First-principles data

SiCl₂N(CH₃)₂* → N(CH₃)₂* + SiCl₂* on Si-terminated Mo₅Si₃(110) was studied in rev-vdW-DF2 (remark: not checked against measurements), where its reaction energy with each species adsorbed separately equals -0.50 eV.

Within r²SCAN+rVV10//rev-vdW-DF2, the reaction AlH2(Me-amd)* → AlH(Me-amd)* + H* on Al/Cu-terminated η2-CuAl(001) (axes b < c < a) (Me-amd: N,N'-dimethylacetamidinate) (remark: this method puts whole depositions too far uphill) is found to have a reaction energy with each species adsorbed separately of -0.11 eV.

Within rev-vdW-DF2, the reaction H₂O* + Cl* → HCl* + OH* on Al/Cu-terminated θ-CuAl₂(101) (remark: not checked against measurements) is found to have a reaction energy with each species adsorbed separately of 0.65 eV.

CH₂C(O)CHC(CH)O(a) → CHC(O)CHC(CH)O(a) + H(a) on the Ir(100) facet was studied in r²SCAN+rVV10//rev-vdW-DF2 (remark: not checked against measurements), where its reaction energy with each species adsorbed separately equals -0.15 eV.

the reaction Zr(CH3CH(CH2)CH3)CpCl2* → Zr(CH3C(CH2)CH3)CpCl2* + H* on Al-terminated D023-ZrAl3(110) was studied in optB88-vdW//rev-vdW-DF2 (remark: this method puts whole depositions too far uphill; a bond is so stretched that an adsorbate may be little more than its pieces), where its reaction energy with each species adsorbed separately equals 0.21 eV.

Within rev-vdW-DF2//r²SCAN+rVV10, the etch step *RhF3 + *F → RhF4(g) (the Rh is an adatom, and takes F from the terrace) on (111) surface of rhodium carrying 1.0 F per nm² on the terrace (periodic surface cell, 0.99 nm² in area) (remark: not checked against measurements; its electronic state is in doubt; r2SCAN+rVV10's magnetism here may be an artefact; the initial surface has a lower form) is found to have a surface reaction energy before product desorption of -0.13 eV and a reaction energy to the most stable adsorbed product state found of -0.32 eV.

Within r²SCAN+rVV10//rev-vdW-DF2, *SiICH₃ → *SiCH₃ + *I on the Si/Ti-terminated Ti₅Si₃(0001) facet (remark: not checked against measurements; run without spin, with rev-vdW-DF2's change with spin added; the program warned about an electronic state) is found to have a reaction energy with each species adsorbed separately of -1.19 eV.

Within optB88-vdW//rev-vdW-DF2, the reaction Ta((CH3)3CN)(HN(CH3)2)(N(CH3)2)(NH)* → Ta((CH3)3CN)(N(CH3)2)(NH)* + HN(CH3)2* on N-terminated ε-TaN(10-11) (remark: this method puts whole depositions too far uphill) is found to have a reaction energy with each species adsorbed separately of -1.11 eV.

the reaction N(CH3)2* → CH3NCH2* + H* on Co/Si-terminated CoSi(100) precovered with 12.8 Si per nm² (1.17 nm² cell) was studied in r²SCAN+rVV10//rev-vdW-DF2 (remark: not checked against measurements; the surface itself rearranges; the slab's lower magnetic state isn't used), where its reaction energy with each species adsorbed separately equals 0.30 eV.

Within RPBE//r²SCAN+rVV10, the etch step *GaCl2 + Cl2(g) → *GaCl2-Cl + Cl (on 1 P), where Cl is shared with Ga (Cl2 splitting its Cl-Cl bond; once the site has reacted with 2 Cl2) on bare GaP(110) (1.25 nm² cell) (remark: not checked against measurements) is found to have a reaction energy from separated reactants to product of -2.24 eV.

the reaction [CH3][N]1[SiH2]2[N]([CH3])[C]12[CH3]* → [CH3][N]1[SiH]2[N]([CH3])[C]12[CH3]* + H* on Ni/Si-terminated NiSi(010) (axes b < a < c) was studied in rev-vdW-DF2 (remark: not checked against measurements; a bond is so stretched that an adsorbate may be little more than its pieces; a pose with a barely broken bond is lower), where its reaction energy with each species adsorbed separately equals -0.44 eV.

cleavage of hydrogen from surface-bound CH₃N(CH₃)CH₂CH₂NCH₃, with CH₃N(CH₃)CH₂CH₂NCH₂ and H both staying adsorbed, on Ni₂Al₃(101̄1) terminated by aluminum was studied in r²SCAN+rVV10//rev-vdW-DF2 (remark: not checked against measurements), where its reaction energy with each species adsorbed separately equals -0.12 eV.

Within HSE06-D3(BJ)//r²SCAN+rVV10, the etch step (*N)3Si(NH2) + HCl(g) → (*N)3SiCl + NH3(g) (HCl replacing NH2) on β-Si₃N₄(101̄0) surface with 4.5 NH₂ groups and 4.5 NH groups per nm² (simulation box with 1.32 nm² in-plane area) (remark: not checked against measurements) is found to have a ΔE (separated reactants → separated products) of -0.34 eV, a reaction energy before product desorption (relative to isolated reactants) of -0.77 eV and an energy required to desorb the volatile reaction product of 0.42 eV.

the reaction CH3CH2OH* → CH3CH2O* + H* on Mo(110) precovered with 8.9 Cl per nm² (1.12 nm² cell) was studied in rev-vdW-DF2 (remark: not checked against measurements; the layer rearranges into a higher form than its reference, and a lower one may exist), where its reaction energy with each species adsorbed separately equals -0.59 eV.

Within r²SCAN+rVV10//rev-vdW-DF2, the step in which adsorbed RuCl₂ and adsorbed H react to give adsorbed RuCl and adsorbed HCl on Al/Ru-terminated RuAl(110) (remark: this method puts whole depositions too far uphill; the slab's lower magnetic state isn't used) is found to have a reaction energy with each species adsorbed separately of 1.62 eV.

SiF₂CH₃(a) → SiFCH₃(a) + F(a) on the Pt(111) facet was studied in RPBE//rev-vdW-DF2 (remark: not checked against measurements), where its reaction energy with each species adsorbed separately equals 1.56 eV.

Within r²SCAN+rVV10, the etch step *RuO2Cl + *Cl → RuO2Cl2(g) (the Ru is an adatom, and takes Cl from the terrace) on (101̄0) surface of ruthenium carrying 1.1 Cl per nm² on the terrace (periodic surface cell, 0.92 nm² in area) (remark: not checked against measurements; r2SCAN+rVV10's magnetism here may be an artefact) is found to have a ΔE_rxn including desorption of the products of 8.20 eV, a surface reaction energy before product desorption of 0.38 eV, a desorption energy of the gaseous reaction product of 7.81 eV, a reaction energy to the most stable adsorbed product state found of 0.28 eV and a negative of the adsorption energy of the gaseous product in its most stable adsorbed form found of 7.92 eV.

Within r²SCAN on r²SCAN+rVV10 geometries, the reaction Sr-O + H2 → Sr-H + H-O of one molecule with one Sr-O bond in glassy SrTiO₃ (for one 2.55 Å bond chosen for a low-energy transition state, attacked Sr bonded to 8 O, leaving O bonded to 2 Ti and 2 Sr at 99°, 118° and 155° to that bond) (remark: the same calculation in r2SCAN+rVV10 missed its lab check on reaction energies; a learned potential made the glass; other bonds change too; the search is unsure in glasses with a metal; reducing the cations instead may be far more favourable; the attacked bond doesn't fully break) is found to have a reaction energy relative to the gas-phase molecule and the pristine glass (negative = exothermic) of 0.38 eV.

The reaction Si-O + HCl → Si-Cl + H-O of one molecule with one Si-O bond in non-crystalline SiO₂ of normal mass density from a bond-switching simulation (minimum encountered when sampling such bonds) was studied in PBE0-D3(BJ) on r²SCAN+rVV10 geometries (remark: the same calculation in r2SCAN+rVV10 missed its lab check on reaction energies; the glass is a bond-switching model), where its reaction energy relative to the gas-phase molecule and the pristine glass (negative = exothermic) equals -0.20 eV.

Within r²SCAN+rVV10, the reaction Si-O + CH3OH → Si-OCH3 + H-O of one molecule with one Si-O bond in organosilicate glass (SiCOH) with one methyl group to three Si (modelled as Si30C10O55H30) (at one 1.63 Å bond picked for a low transition state, with the attacked Si bonded to 4 O, and the leaving O to 2 Si at an angle of 126° to the bond) (remark: this method missed its lab check on reaction energies; the glass is a bond-switching model) is found to have a reaction energy relative to the gas-phase molecule and the pristine glass (negative = exothermic) of -0.35 eV.

*Hf(NH)F₂ → *HfNF₂ + *H on the Hf/N-terminated HfN(100) facet was studied in r²SCAN+rVV10//rev-vdW-DF2 (remark: this method puts whole depositions too far uphill), where its reaction energy with each species adsorbed separately equals -0.08 eV.

Within optB88-vdW//rev-vdW-DF2, cleavage of hydrogen from surface-bound CH₃C(CH₃)CH₃, with CH₃C(CH₂)CH₃ and H both staying adsorbed, on NiAl(100) terminated by aluminum (remark: not checked against measurements) is found to have a reaction energy with each species adsorbed separately of -0.49 eV.

Within r²SCAN+rVV10, the reaction NMe2* → MeN=CH2* + H* (ligand's decomposition on a metal; following HNMe2 → NMe2* + H) on bare Cu(111) (0.88 nm² cell) (remark: not checked against measurements) is found to have a reaction energy (ΔE_rxn) of 0.17 eV.

Within rev-vdW-DF2, transfer of PF₃ from adsorbed Co(PF₃) to the Co/Si-terminated CoSi₂(110) surface, leaving Co* (remark: this method puts whole depositions too far uphill) is found to have a reaction energy with each species adsorbed separately of -0.19 eV.